formula; space group; system; functional; out-of-plane strain normal to (11-20) [%]
KPtO6I; P312; +1.5% biaxial strain in the (11-20) plane; r2SCAN; -0.942